Relaxed structures from a DFT study of Ti substituting for Al at the coincidence interface of NiAl(110) with Ta-terminated WC-type TaN(0001)

They can include metastable forms and reference structures, such as a clean host or a free molecule. Learned potentials proposed many of the starting structures, and made any amorphous part.

A periodic cell (Al77N60Ni78Ta80Ti), relaxed in r2SCAN with the first 66 atoms held:
296
Lattice="-8.5906 8.0993 0 -5.7271 -12.149 0 -0.0582 0.4346 23.472" pbc="T T T"
Ni -6.718 -8.091 0.208
Ni -8.602 -3.862 0.227
Ni -9.191 -7.837 0.317
Ni -6.102 -4.305 0.259
Ni -3.56 -4.176 0.258
Ni -12.082 -3.805 0.308
Ni -11.728 -0.152 0.332
Ni -0.564 -0.095 0.284
Ni -8.913 0.208 0.302
Ni -9.167 4.173 0.252
Ni -5.968 4.305 0.345
Al -4.942 -9.923 0.364
Al -4.818 -6.424 0.356
Al -10.448 -5.653 0.384
Al -2.179 -2.166 0.442
Al -10.343 -2.115 0.378
Al -7.555 -1.764 0.414
Al -1.997 1.885 0.4
Al -10.459 2.085 0.374
Al -7.443 2.376 0.408
Al -7.668 6.096 0.378
Al -4.993 -2.033 0.492
Ni -3.462 -0.178 0.512
Ni -6.156 0.343 0.475
Al -4.598 2.141 0.517
Al -7.687 -6.005 0.758
N -4.347 -6.405 20.047
N -5.057 -9.253 20.054
N -7.192 -7.238 20.104
N -9.377 -5.212 20.108
N -6.496 -4.389 20.088
N -3.619 -3.574 20.053
N -11.529 -3.186 20.069
N -8.662 -2.391 20.101
N -5.774 -1.571 20.094
N -2.891 -0.736 20.09
N -10.801 -0.348 20.075
N -7.946 0.446 20.101
N -5.075 1.257 20.11
N -2.199 2.089 20.079
N -10.095 2.502 20.054
N -7.24 3.281 20.074
N -4.354 4.089 20.077
N -9.35 5.323 20.077
N -6.504 6.116 20.08
N -8.64 8.171 20.066
Ta -6.258 -10.439 21.516
Ta -8.389 -8.433 21.543
Ta -5.473 -7.631 21.539
Ta -10.57 -6.49 21.504
Ta -4.807 -4.744 21.475
Ta -12.706 -4.4 21.525
Ta -6.971 -2.798 21.55
Ta -4.045 -1.955 21.532
Ta -12.017 -1.556 21.528
Ta -1.183 -1.141 21.531
Ta -9.159 -0.771 21.541
Ta -11.3 1.288 21.519
Ta -8.502 2.066 21.524
Ta -5.632 2.887 21.543
Ta -10.563 4.123 21.522
Ta -7.689 4.861 21.549
Ta -7.681 -5.612 21.599
Ta -9.924 -3.611 21.555
Ta -6.274 0.002 21.598
Ta -3.388 0.92 21.597
Ni -3.38 -6.102 2.348
Ni -11.926 -1.973 2.343
Ni -6.303 -10.112 2.405
Al -4.817 -8.118 2.394
Ni -11.884 -5.94 2.375
Al -4.813 -4.055 2.41
Al -13.405 -3.991 2.354
Al -1.968 -4.043 2.371
Al -10.443 -3.925 2.4
Ni -8.965 -1.928 2.431
Al -1.957 -0.012 2.429
Al -10.434 0.054 2.372
Al -7.606 0.129 2.45
Ni -9.015 2.122 2.375
Al -7.602 4.179 2.374
Ni -9.123 6.113 2.381
Al -7.701 -8.075 2.472
Ni -6.17 -6.075 2.539
Al -7.59 -3.97 2.47
Ni -3.462 -2.012 2.51
Ni -6.228 -1.936 2.542
Al -4.809 0.067 2.516
Ni -3.34 2.048 2.526
Ni -6.153 2.142 2.493
Al -4.756 4.149 2.454
Ni -9.133 -5.994 2.581
Ni -11.936 -3.962 4.38
Ni -3.368 -3.981 4.415
Al -13.372 -1.967 4.391
Al -10.483 -1.965 4.412
Al -1.922 -1.982 4.449
Ni -11.904 0.041 4.384
Ni -0.484 0.038 4.406
Al -10.495 2.087 4.397
Ni -9.061 4.115 4.364
Al -7.627 6.136 4.399
Al -7.646 -10.075 4.486
Ni -9.101 -8.033 4.519
Ni -6.223 -8.043 4.453
Al -10.536 -6.004 4.518
Al -7.652 -6.024 4.523
Al -4.751 -6.037 4.463
Ni -9.064 -4 4.481
Ni -6.219 -4.024 4.492
Al -7.647 -1.97 4.522
Al -4.819 -1.97 4.536
Ni -3.372 0.037 4.505
Ni -9.052 0.067 4.457
Ni -6.231 0.075 4.538
Al -7.64 2.101 4.47
Al -4.781 2.083 4.53
Ni -6.198 4.1 4.452
Ni -6.179 -10.031 6.438
Al -4.742 -8.032 6.421
Ni -3.337 -5.987 6.435
Al -13.371 -3.989 6.404
Ni -11.918 -1.98 6.418
Al -10.503 0.056 6.435
Al -1.908 0.084 6.441
Al -10.488 4.11 6.421
Al -7.62 4.091 6.447
Al -7.638 -8.03 6.506
Ni -11.959 -6.006 6.501
Ni -6.203 -6.024 6.519
Al -10.516 -4.014 6.479
Al -7.659 -3.997 6.548
Al -4.806 -3.973 6.465
Ni -9.103 -1.987 6.508
Ni -3.325 -1.959 6.509
Al -7.67 0.044 6.547
Ni -9.079 2.079 6.467
Ni -3.353 2.106 6.519
Ni -9.047 6.126 6.45
Ni -9.087 -6.031 6.573
Ni -6.252 -1.958 6.57
Al -4.782 0.056 6.556
Ni -6.217 2.047 6.557
Al -4.804 4.102 6.553
Ni -12.014 -4.039 8.441
Ni -3.392 -3.955 8.379
Al -13.333 -1.951 8.445
Ni -11.907 0.038 8.427
Ni -0.483 0.129 8.385
Ni -9.017 4.072 8.399
Al -7.597 -9.989 8.514
Ni -6.117 -7.99 8.457
Al -4.745 -5.978 8.497
Al -10.539 -2.048 8.52
Al -4.755 -1.9 8.55
Ti -1.839 -1.913 8.524
Ni -9.177 0.003 8.537
Ni -3.252 0.113 8.525
Al -10.547 2.055 8.468
Al -7.643 6.067 8.533
Ni -9.038 -8.018 8.573
Al -10.569 -6.093 8.568
Al -7.615 -5.972 8.576
Ni -9.141 -4.038 8.575
Ni -6.178 -3.944 8.572
Al -7.696 -1.984 8.591
Ni -6.24 0.052 8.617
Al -7.7 2.001 8.552
Al -4.729 2.073 8.586
Ni -6.256 3.994 8.608
Al -10.536 4.065 10.203
Al -13.603 -4.084 10.431
Ni -6.101 -9.822 10.459
Al -4.595 -7.994 10.454
Al -7.427 -7.817 10.54
Al -10.759 -4.289 10.522
Ni -11.994 -2.285 10.498
Al -1.85 0.265 10.545
Ni -6.012 -5.841 10.589
Ni -3.503 -5.811 10.642
Al -7.668 -4.022 10.575
Al -4.727 -3.625 10.564
Ni -6.377 -1.777 10.649
Al -10.607 -0.169 10.554
Al -4.631 -0.103 10.581
Al -7.827 0.198 10.59
Ni -6.012 1.874 10.628
Al -7.702 3.689 10.604
Al -4.74 4.117 10.581
Ni -9.082 -6.001 10.687
Ni -9.166 -2.13 10.669
Ni -2.876 -1.867 10.74
Ni -3.194 2.242 10.667
Ni -9.005 5.81 10.711
Ni -6.478 5.918 10.711
Ni -9.613 1.984 10.77
Ta -6.289 -10.523 12.826
Ta -11.993 -1.502 12.84
Ta -10.548 4.109 12.829
Ta -8.501 -8.452 12.909
Ta -5.624 -7.639 12.888
Ta -10.554 -6.402 12.895
Ta -7.68 -5.664 12.886
Ta -4.847 -4.868 12.923
Ta -12.639 -4.391 12.885
Ta -9.779 -3.554 12.893
Ta -6.984 -2.779 12.907
Ta -4.201 -1.991 12.884
Ta -1.244 -1.187 12.877
Ta -9.116 -0.717 12.907
Ta -6.277 0.063 12.901
Ta -3.43 0.854 12.895
Ta -11.251 1.279 12.878
Ta -8.327 2.087 12.892
Ta -5.569 2.912 12.91
Ta -7.666 4.963 12.959
N -5.079 -9.27 14.322
N -9.347 -5.202 14.348
N -3.65 -3.592 14.322
N -11.486 -3.162 14.331
N -2.937 -0.769 14.332
N -10.789 -0.34 14.347
N -2.223 2.07 14.334
N -10.055 2.481 14.322
N -9.356 5.329 14.341
N -8.641 8.15 14.327
N -7.238 -7.246 14.362
N -4.354 -6.438 14.351
N -6.505 -4.411 14.355
N -8.641 -2.357 14.361
N -5.8 -1.567 14.364
N -7.915 0.465 14.374
N -5.071 1.274 14.358
N -7.207 3.313 14.387
N -4.365 4.124 14.374
N -6.48 6.146 14.367
Ta -6.262 -10.476 15.748
Ta -10.556 4.107 15.743
Ta -8.413 -8.452 15.779
Ta -5.549 -7.646 15.763
Ta -10.553 -6.413 15.784
Ta -7.695 -5.613 15.78
Ta -4.83 -4.807 15.769
Ta -12.701 -4.386 15.762
Ta -9.837 -3.58 15.773
Ta -6.977 -2.78 15.784
Ta -4.115 -1.97 15.767
Ta -11.988 -1.56 15.752
Ta -1.254 -1.156 15.76
Ta -9.122 -0.747 15.78
Ta -6.26 0.058 15.787
Ta -3.4 0.862 15.774
Ta -11.271 1.274 15.76
Ta -8.407 2.088 15.778
Ta -5.545 2.895 15.789
Ta -7.692 4.924 15.79
N -5.068 -9.259 17.198
N -7.217 -7.232 17.221
N -4.353 -6.426 17.201
N -9.359 -5.206 17.224
N -6.505 -4.402 17.221
N -3.631 -3.584 17.201
N -11.509 -3.18 17.207
N -8.647 -2.373 17.224
N -5.783 -1.564 17.224
N -2.919 -0.75 17.214
N -10.795 -0.348 17.208
N -7.929 0.459 17.226
N -5.066 1.267 17.23
N -2.204 2.078 17.212
N -10.08 2.491 17.201
N -7.215 3.294 17.226
N -4.353 4.102 17.225
N -9.367 5.324 17.207
N -6.498 6.136 17.218
N -8.645 8.159 17.2
Ta -6.259 -10.466 18.642
Ta -5.545 -7.631 18.648
Ta -4.83 -4.796 18.638
Ta -12.704 -4.398 18.648
Ta -11.989 -1.56 18.645
Ta -11.274 1.277 18.641
Ta -10.555 4.115 18.638
Ta -8.408 -8.448 18.663
Ta -10.556 -6.427 18.659
Ta -7.693 -5.614 18.682
Ta -9.843 -3.591 18.665
Ta -6.981 -2.778 18.67
Ta -4.109 -1.958 18.657
Ta -1.246 -1.15 18.652
Ta -9.127 -0.758 18.664
Ta -6.26 0.051 18.68
Ta -3.396 0.868 18.673
Ta -8.413 2.076 18.658
Ta -5.547 2.881 18.671
Ta -7.695 4.916 18.659

A slab (Al77N60Ni78Ta80Ti), relaxed in r2SCAN with the first 66 atoms held:
296
Lattice="-8.5906 8.0993 0 -5.7271 -12.149 0 0 0 34.22" pbc="T T F"
N -5.776 -12.077 13.678
N -7.926 -10.06 13.691
N -5.057 -9.253 13.666
N -7.192 -7.238 13.715
N -4.347 -6.405 13.658
N -9.377 -5.212 13.719
N -6.496 -4.389 13.7
N -3.619 -3.574 13.664
N -11.529 -3.186 13.681
N -8.662 -2.391 13.712
N -5.774 -1.571 13.706
N -2.891 -0.736 13.701
N -10.801 -0.348 13.687
N -7.946 0.446 13.712
N -5.075 1.257 13.721
N -10.095 2.502 13.665
N -7.24 3.281 13.685
N -4.354 4.089 13.689
N -9.35 5.323 13.689
N -6.504 6.116 13.692
Ta -6.258 -10.439 15.127
Ta -10.57 -6.49 15.116
Ta -4.807 -4.744 15.087
Ta -12.706 -4.4 15.136
Ta -1.972 -3.976 15.134
Ta -4.045 -1.955 15.143
Ta -12.017 -1.556 15.139
Ta -1.183 -1.141 15.142
Ta -11.3 1.288 15.13
Ta -8.502 2.066 15.136
Ta -8.389 -8.433 15.154
Ta -5.473 -7.631 15.151
Ta -7.681 -5.612 15.211
Ta -9.924 -3.611 15.167
Ta -6.971 -2.798 15.161
Ta -9.159 -0.771 15.153
Ta -6.274 0.002 15.209
Ta -3.388 0.92 15.209
Ta -5.632 2.887 15.154
Ta -7.689 4.861 15.161
Ni -6.776 -7.657 17.292
Ni -6.16 -3.87 17.343
Ni -3.618 -3.742 17.341
Ni -8.66 -3.427 17.311
Ni -9.226 4.608 17.335
Al -5 -9.488 17.447
Ni -9.249 -7.402 17.401
Al -4.876 -5.99 17.439
Ni -12.14 -3.371 17.392
Ni -11.786 0.283 17.415
Ni -0.622 0.339 17.368
Ni -8.971 0.642 17.386
Ni -6.026 4.74 17.429
Al -7.783 -9.829 17.483
Al -10.506 -5.218 17.467
Al -10.401 -1.681 17.462
Al -2.237 -1.731 17.526
Al -7.613 -1.33 17.498
Al -10.517 2.52 17.458
Al -7.501 2.811 17.491
Al -7.726 6.531 17.461
Al -5.051 -1.598 17.575
Ni -3.52 0.257 17.595
Ni -6.215 0.777 17.558
Al -4.656 2.576 17.6
Al -7.745 -5.571 17.841
Ta -6.258 -10.475 6.502
Ta -8.406 -8.451 6.507
Ta -5.543 -7.64 6.501
Ta -10.552 -6.427 6.507
Ta -7.69 -5.615 6.508
Ta -4.827 -4.804 6.501
Ta -12.7 -4.402 6.502
Ta -1.962 -3.995 6.499
Ta -9.836 -3.592 6.507
Ta -6.974 -2.78 6.508
Ta -4.111 -1.969 6.505
Ta -11.984 -1.567 6.501
Ta -1.247 -1.16 6.502
Ta -9.119 -0.757 6.506
Ta -6.257 0.053 6.51
Ta -3.395 0.864 6.508
Ta -11.268 1.269 6.499
Ta -8.404 2.077 6.504
Ta -5.541 2.887 6.508
Ta -7.688 4.913 6.503
N -5.781 -12.094 7.97
N -7.931 -10.069 7.975
N -5.065 -9.259 7.969
N -7.215 -7.234 7.975
N -4.35 -6.424 7.967
N -12.223 -6.021 7.972
N -9.361 -5.211 7.977
N -6.5 -4.399 7.975
N -3.634 -3.588 7.969
N -11.507 -3.186 7.972
N -8.645 -2.377 7.977
N -5.783 -1.565 7.978
N -2.918 -0.753 7.974
N -10.791 -0.351 7.97
N -7.928 0.457 7.976
N -5.066 1.268 7.979
N -10.075 2.485 7.968
N -7.212 3.293 7.974
N -4.35 4.103 7.977
N -9.36 5.32 7.969
Ta -6.262 -10.47 9.375
Ta -8.41 -8.447 9.383
Ta -5.546 -7.635 9.375
Ta -10.557 -6.425 9.382
Ta -7.694 -5.612 9.386
Ta -4.831 -4.8 9.373
Ta -12.704 -4.398 9.376
Ta -1.965 -3.99 9.371
Ta -9.841 -3.589 9.383
Ta -6.978 -2.778 9.385
Ta -4.114 -1.965 9.38
Ta -11.988 -1.563 9.374
Ta -1.25 -1.156 9.377
Ta -9.125 -0.754 9.382
Ta -6.262 0.056 9.389
Ta -3.398 0.868 9.386
Ta -11.272 1.273 9.371
Ta -8.409 2.08 9.378
Ta -5.546 2.889 9.385
Ta -7.693 4.915 9.377
N -5.781 -12.09 10.82
N -7.933 -10.067 10.829
N -5.067 -9.255 10.819
N -7.216 -7.228 10.833
N -4.351 -6.42 10.814
N -9.36 -5.211 10.835
N -6.505 -4.399 10.831
N -3.634 -3.581 10.818
N -11.509 -3.185 10.825
N -8.648 -2.376 10.833
N -5.784 -1.563 10.835
N -2.918 -0.748 10.83
N -10.793 -0.349 10.822
N -7.93 0.456 10.833
N -5.067 1.267 10.839
N -10.078 2.487 10.817
N -7.216 3.291 10.828
N -4.353 4.099 10.831
N -9.36 5.324 10.821
N -6.499 6.127 10.825
Ta -4.83 -4.795 12.249
Ta -6.259 -10.466 12.259
Ta -8.408 -8.447 12.273
Ta -5.544 -7.629 12.26
Ta -10.557 -6.43 12.267
Ta -7.694 -5.613 12.292
Ta -12.704 -4.401 12.26
Ta -1.963 -3.984 12.252
Ta -9.842 -3.593 12.276
Ta -6.981 -2.778 12.278
Ta -4.11 -1.957 12.269
Ta -11.988 -1.561 12.259
Ta -1.246 -1.15 12.266
Ta -9.127 -0.759 12.273
Ta -6.261 0.051 12.289
Ta -3.397 0.869 12.286
Ta -11.273 1.276 12.254
Ta -8.413 2.075 12.266
Ta -5.548 2.88 12.277
Ta -7.694 4.914 12.266
Ni -3.434 -5.672 19.43
Al -13.469 -3.561 19.446
Ni -11.995 -1.542 19.425
Ni -6.354 -9.678 19.49
Al -4.87 -7.684 19.482
Al -10.544 -7.57 19.54
Ni -11.954 -5.515 19.453
Al -4.857 -3.615 19.499
Al -2.026 -3.609 19.459
Al -10.519 -3.495 19.488
Ni -9.031 -1.504 19.511
Al -2.007 0.424 19.515
Al -10.5 0.479 19.458
Al -7.671 0.558 19.531
Ni -9.087 2.549 19.454
Al -7.676 4.608 19.462
Ni -9.185 6.547 19.46
Al -7.748 -7.636 19.556
Ni -6.206 -5.631 19.615
Al -7.642 -3.537 19.555
Ni -3.508 -1.574 19.587
Ni -6.283 -1.503 19.618
Al -4.859 0.503 19.6
Ni -3.386 2.483 19.608
Ni -6.214 2.575 19.576
Ni -9.198 -5.557 19.651
Al -4.84 -9.638 21.497
Ni -6.261 -7.599 21.54
Ni -12.019 -3.546 21.476
Ni -3.409 -3.535 21.518
Al -10.562 -1.544 21.504
Al -1.973 -1.545 21.537
Ni -11.973 0.464 21.478
Ni -9.135 0.486 21.535
Ni -0.545 0.478 21.518
Al -10.567 2.512 21.489
Al -7.722 2.526 21.54
Ni -9.143 4.541 21.467
Ni -6.284 4.521 21.529
Al -7.708 6.564 21.495
Al -7.687 -9.635 21.576
Ni -9.142 -7.589 21.586
Al -10.613 -5.578 21.582
Al -7.692 -5.586 21.583
Al -4.79 -5.6 21.56
Ni -9.136 -3.579 21.55
Ni -6.246 -3.581 21.576
Al -7.709 -1.541 21.588
Al -4.854 -1.529 21.609
Ni -6.288 0.508 21.601
Ni -3.398 0.479 21.59
Al -4.83 2.517 21.608
Al -4.814 -7.606 23.544
Al -13.425 -3.56 23.541
Al -10.59 -3.573 23.547
Al -1.962 -3.56 23.54
Al -10.576 0.482 23.543
Al -7.724 4.528 23.547
Ni -6.235 -9.626 23.565
Al -7.685 -7.608 23.582
Ni -12.034 -5.595 23.571
Ni -9.144 -5.587 23.595
Ni -6.244 -5.575 23.596
Ni -3.38 -5.575 23.569
Al -7.709 -3.568 23.578
Al -4.815 -3.556 23.577
Ni -9.164 -1.555 23.579
Ni -6.28 -1.555 23.607
Ni -12 -1.542 23.553
Ni -3.379 -1.528 23.591
Al -7.726 0.476 23.587
Al -4.838 0.488 23.603
Al -1.956 0.501 23.578
Ni -9.161 2.499 23.56
Ni -6.306 2.496 23.603
Ni -3.39 2.525 23.612
Al -4.861 4.534 23.586
Ni -9.124 6.572 23.563
Al -7.666 -9.627 25.611
Al -4.829 -9.634 25.595
Ni -9.123 -7.608 25.587
Ni -6.232 -7.595 25.57
Al -10.587 -5.603 25.599
Al -7.691 -5.582 25.604
Al -4.812 -5.578 25.596
Ni -12.009 -3.57 25.569
Ni -9.162 -3.58 25.569
Ni -6.258 -3.563 25.578
Ni -3.384 -3.55 25.575
Al -10.583 -1.552 25.591
Al -7.726 -1.558 25.605
Al -4.831 -1.532 25.613
Al -1.954 -1.537 25.603
Ni -11.99 0.482 25.569
Ni -9.169 0.467 25.582
Ni -6.3 0.475 25.597
Ni -3.375 0.487 25.595
Ni -0.518 0.487 25.578
Al -10.566 2.51 25.6
Al -7.743 2.499 25.613
Ni -9.145 4.537 25.568
Ni -6.311 4.521 25.587
Al -7.713 6.559 25.598
Ti -4.844 2.508 25.68
Ni -6.247 -9.634 27.526
Ni -12.019 -5.588 27.518
Ni -9.136 -5.587 27.504
Ni -6.245 -5.581 27.508
Ni -3.407 -5.586 27.521
Ni -9.159 -1.554 27.515
Ni -6.288 -1.554 27.512
Ni -11.99 -1.545 27.515
Ni -3.383 -1.546 27.518
Ni -9.155 2.499 27.535
Ni -9.127 6.562 27.526
Ni -6.302 2.5 27.558
Ni -3.382 2.513 27.552
Al -7.682 -7.603 27.693
Al -4.826 -7.614 27.7
Al -13.423 -3.558 27.701
Al -10.574 -3.58 27.701
Al -7.709 -3.571 27.686
Al -4.83 -3.554 27.697
Al -1.97 -3.57 27.7
Al -4.838 0.45 27.706
Al -10.579 0.482 27.705
Al -7.723 0.466 27.707
Al -1.957 0.487 27.708
Al -7.72 4.532 27.709
Al -4.846 4.562 27.703

A slab (Al77N60Ni78Ta80Ti), relaxed in r2SCAN with the first 66 atoms held:
296
Lattice="-8.5906 8.0993 0 -5.7271 -12.149 0 0 0 34.22" pbc="T T F"
N -5.776 -12.077 13.678
N -7.926 -10.06 13.691
N -5.057 -9.253 13.666
N -7.192 -7.238 13.715
N -4.347 -6.405 13.658
N -9.377 -5.212 13.719
N -6.496 -4.389 13.7
N -3.619 -3.574 13.664
N -11.529 -3.186 13.681
N -8.662 -2.391 13.712
N -5.774 -1.571 13.706
N -2.891 -0.736 13.701
N -10.801 -0.348 13.687
N -7.946 0.446 13.712
N -5.075 1.257 13.721
N -10.095 2.502 13.665
N -7.24 3.281 13.685
N -4.354 4.089 13.689
N -9.35 5.323 13.689
N -6.504 6.116 13.692
Ta -6.258 -10.439 15.127
Ta -10.57 -6.49 15.116
Ta -4.807 -4.744 15.087
Ta -12.706 -4.4 15.136
Ta -1.972 -3.976 15.134
Ta -4.045 -1.955 15.143
Ta -12.017 -1.556 15.139
Ta -1.183 -1.141 15.142
Ta -11.3 1.288 15.13
Ta -8.502 2.066 15.136
Ta -8.389 -8.433 15.154
Ta -5.473 -7.631 15.151
Ta -7.681 -5.612 15.211
Ta -9.924 -3.611 15.167
Ta -6.971 -2.798 15.161
Ta -9.159 -0.771 15.153
Ta -6.274 0.002 15.209
Ta -3.388 0.92 15.209
Ta -5.632 2.887 15.154
Ta -7.689 4.861 15.161
Ni -6.776 -7.657 17.292
Ni -6.16 -3.87 17.343
Ni -3.618 -3.742 17.341
Ni -8.66 -3.427 17.311
Ni -9.226 4.608 17.335
Al -5 -9.488 17.447
Ni -9.249 -7.402 17.401
Al -4.876 -5.99 17.439
Ni -12.14 -3.371 17.392
Ni -11.786 0.283 17.415
Ni -0.622 0.339 17.368
Ni -8.971 0.642 17.386
Ni -6.026 4.74 17.429
Al -7.783 -9.829 17.483
Al -10.506 -5.218 17.467
Al -10.401 -1.681 17.462
Al -2.237 -1.731 17.526
Al -7.613 -1.33 17.498
Al -10.517 2.52 17.458
Al -7.501 2.811 17.491
Al -7.726 6.531 17.461
Al -5.051 -1.598 17.575
Ni -3.52 0.257 17.595
Ni -6.215 0.777 17.558
Al -4.656 2.576 17.6
Al -7.745 -5.571 17.841
Ta -6.258 -10.475 6.502
Ta -8.406 -8.45 6.507
Ta -5.543 -7.64 6.501
Ta -10.552 -6.427 6.507
Ta -7.69 -5.615 6.508
Ta -4.827 -4.804 6.501
Ta -12.7 -4.401 6.502
Ta -1.962 -3.995 6.499
Ta -9.836 -3.592 6.507
Ta -6.974 -2.78 6.508
Ta -4.111 -1.969 6.505
Ta -11.984 -1.566 6.501
Ta -1.247 -1.16 6.502
Ta -9.119 -0.757 6.506
Ta -6.257 0.054 6.51
Ta -3.395 0.864 6.508
Ta -11.268 1.269 6.499
Ta -8.404 2.077 6.504
Ta -5.541 2.887 6.508
Ta -7.688 4.913 6.503
N -5.781 -12.094 7.97
N -7.931 -10.069 7.975
N -5.065 -9.259 7.969
N -7.215 -7.234 7.975
N -4.35 -6.424 7.967
N -12.223 -6.021 7.972
N -9.361 -5.211 7.977
N -6.5 -4.399 7.975
N -3.634 -3.588 7.969
N -11.507 -3.186 7.972
N -8.645 -2.376 7.977
N -5.783 -1.565 7.978
N -2.918 -0.753 7.974
N -10.791 -0.351 7.97
N -7.928 0.458 7.976
N -5.066 1.268 7.979
N -10.075 2.485 7.968
N -7.212 3.293 7.974
N -4.35 4.103 7.977
N -9.36 5.32 7.969
Ta -6.262 -10.47 9.375
Ta -8.41 -8.447 9.383
Ta -5.546 -7.635 9.375
Ta -10.557 -6.424 9.382
Ta -7.694 -5.612 9.386
Ta -4.831 -4.8 9.373
Ta -12.704 -4.398 9.376
Ta -1.965 -3.99 9.371
Ta -9.841 -3.589 9.383
Ta -6.978 -2.778 9.385
Ta -4.114 -1.965 9.38
Ta -11.988 -1.563 9.374
Ta -1.25 -1.156 9.377
Ta -9.125 -0.754 9.382
Ta -6.262 0.056 9.389
Ta -3.398 0.868 9.386
Ta -11.272 1.273 9.371
Ta -8.409 2.08 9.378
Ta -5.546 2.889 9.385
Ta -7.693 4.916 9.377
N -5.781 -12.09 10.82
N -7.933 -10.067 10.829
N -5.067 -9.255 10.819
N -7.217 -7.228 10.833
N -4.351 -6.42 10.814
N -9.36 -5.211 10.835
N -6.505 -4.399 10.831
N -3.634 -3.581 10.818
N -11.509 -3.185 10.825
N -8.648 -2.376 10.833
N -5.784 -1.563 10.835
N -2.918 -0.748 10.83
N -10.793 -0.349 10.822
N -7.93 0.457 10.833
N -5.067 1.267 10.839
N -10.078 2.487 10.817
N -7.216 3.291 10.828
N -4.353 4.099 10.831
N -9.36 5.325 10.821
N -6.499 6.127 10.824
Ta -4.83 -4.795 12.249
Ta -6.259 -10.466 12.259
Ta -8.408 -8.447 12.273
Ta -5.544 -7.629 12.26
Ta -10.557 -6.429 12.267
Ta -7.694 -5.613 12.292
Ta -12.704 -4.401 12.26
Ta -1.963 -3.984 12.252
Ta -9.843 -3.593 12.276
Ta -6.981 -2.778 12.278
Ta -4.11 -1.957 12.269
Ta -11.988 -1.561 12.259
Ta -1.246 -1.15 12.266
Ta -9.127 -0.759 12.273
Ta -6.261 0.051 12.289
Ta -3.397 0.869 12.286
Ta -11.273 1.277 12.254
Ta -8.413 2.075 12.266
Ta -5.548 2.88 12.277
Ta -7.694 4.914 12.266
Ni -3.433 -5.673 19.429
Al -13.469 -3.56 19.445
Ni -11.995 -1.54 19.424
Ni -6.354 -9.678 19.491
Al -4.87 -7.684 19.483
Al -10.546 -7.569 19.541
Ni -11.955 -5.515 19.453
Al -4.855 -3.615 19.501
Al -2.023 -3.608 19.463
Al -10.518 -3.493 19.487
Ni -9.029 -1.503 19.509
Al -2.008 0.425 19.515
Al -10.501 0.479 19.458
Al -7.669 0.559 19.529
Ni -9.088 2.55 19.456
Al -7.677 4.609 19.465
Ni -9.184 6.548 19.46
Al -7.749 -7.635 19.558
Ni -6.205 -5.632 19.613
Al -7.641 -3.537 19.556
Ni -3.506 -1.573 19.588
Ni -6.282 -1.501 19.619
Al -4.858 0.504 19.598
Ni -3.385 2.485 19.604
Ni -6.217 2.577 19.573
Ni -9.199 -5.557 19.652
Al -4.84 -9.636 21.497
Ni -6.259 -7.599 21.542
Ni -12.02 -3.541 21.468
Ni -3.404 -3.536 21.522
Al -10.56 -1.543 21.502
Al -1.97 -1.543 21.54
Ni -11.973 0.465 21.483
Ni -9.133 0.487 21.527
Ni -0.544 0.487 21.512
Al -10.564 2.513 21.492
Al -7.718 2.527 21.543
Ni -9.141 4.541 21.478
Ni -6.284 4.523 21.539
Al -7.71 6.568 21.498
Al -7.692 -9.631 21.576
Ni -9.149 -7.587 21.589
Al -10.615 -5.574 21.581
Al -7.692 -5.587 21.581
Al -4.791 -5.597 21.559
Ni -9.135 -3.577 21.552
Ni -6.246 -3.578 21.578
Al -7.709 -1.539 21.587
Al -4.852 -1.532 21.607
Ni -6.286 0.506 21.596
Ni -3.401 0.481 21.591
Al -4.832 2.52 21.596
Al -4.813 -7.603 23.543
Al -13.425 -3.558 23.538
Al -10.591 -3.572 23.544
Al -10.573 0.484 23.539
Ni -6.241 -9.622 23.567
Al -7.688 -7.606 23.577
Ni -12.036 -5.598 23.575
Ni -9.148 -5.596 23.595
Ni -6.246 -5.575 23.592
Ni -3.379 -5.571 23.568
Al -7.71 -3.568 23.576
Al -4.813 -3.556 23.58
Al -1.953 -3.556 23.55
Ni -9.163 -1.554 23.578
Ni -11.996 -1.536 23.553
Ni -6.276 -1.548 23.607
Ni -3.38 -1.519 23.596
Al -7.724 0.475 23.582
Al -4.838 0.491 23.593
Al -1.954 0.502 23.568
Ni -9.148 2.497 23.563
Ni -6.301 2.497 23.589
Ni -3.4 2.526 23.598
Al -7.725 4.532 23.568
Al -4.869 4.533 23.589
Ni -9.121 6.577 23.563
Al -7.683 -9.622 25.597
Al -4.828 -9.638 25.584
Ni -9.136 -7.611 25.576
Ni -6.235 -7.602 25.563
Al -10.584 -5.604 25.589
Al -7.697 -5.592 25.602
Al -4.819 -5.576 25.597
Ni -11.998 -3.563 25.559
Ni -9.157 -3.58 25.57
Ni -6.273 -3.564 25.573
Ni -3.382 -3.551 25.578
Al -10.578 -1.547 25.595
Al -7.718 -1.542 25.599
Al -4.833 -1.54 25.611
Al -1.958 -1.537 25.594
Ni -11.989 0.488 25.573
Ni -9.168 0.475 25.571
Ni -6.273 0.477 25.577
Ni -3.388 0.489 25.588
Ni -0.537 0.498 25.566
Al -10.566 2.519 25.587
Al -7.721 2.492 25.613
Al -4.842 2.514 25.596
Ni -9.109 4.533 25.643
Ni -6.324 4.522 25.643
Al -7.708 6.567 25.61
Ni -6.248 -9.64 27.508
Ni -11.977 -5.593 27.517
Ni -9.138 -5.583 27.503
Ni -6.258 -5.585 27.506
Ni -3.405 -5.598 27.516
Ni -12.012 -1.548 27.51
Ni -9.136 -1.54 27.51
Ni -6.288 -1.538 27.511
Ni -3.396 -1.527 27.514
Ni -9.176 2.501 27.519
Ni -6.252 2.502 27.511
Ni -3.394 2.504 27.503
Ni -9.154 6.561 27.523
Al -7.687 -7.613 27.674
Al -4.838 -7.612 27.697
Al -13.425 -3.584 27.698
Al -10.567 -3.553 27.697
Al -7.704 -3.567 27.689
Al -4.839 -3.557 27.682
Al -1.995 -3.563 27.723
Al -10.58 0.462 27.704
Al -7.712 0.499 27.696
Al -4.837 0.474 27.696
Al -1.964 0.503 27.702
Al -4.82 4.529 27.707
Ti -7.708 4.529 27.766
